Computed values

[scalar-relativistic CCSD(T)] an isolated pair of neutral Ne and Ir atoms, lowest electronic state found, relative to the separate atoms (remark: not checked against measurements; lacks spin-orbit coupling, which matters here): pair interaction energy at an interatomic distance of 1.8 Å = 2.643 eV, pair interaction energy at an interatomic distance of 2 Å = 1.370 eV, pair interaction energy at an interatomic distance of 2.4 Å = 0.454 eV, pair interaction energy at an interatomic distance of 2.6 Å = 0.253 eV, pair interaction energy at an interatomic distance of 2.8 Å = 0.134 eV
[scalar-relativistic CCSD(T)] Ca + In system (two neutral atoms in free space), lowest potential curve found, separated-atom asymptote set to zero (remark: not checked against measurements): pair interaction energy at an interatomic distance of 0.7 Å = 583.1 eV, pair interaction energy at an interatomic distance of 0.8 Å = 354.8 eV, pair interaction energy at an interatomic distance of 0.9 Å = 227.6 eV, pair interaction energy at an interatomic distance of 1 Å = 152.1 eV, pair interaction energy at an interatomic distance of 1.1 Å = 104.2 eV, pair interaction energy at an interatomic distance of 1.2 Å = 72.35 eV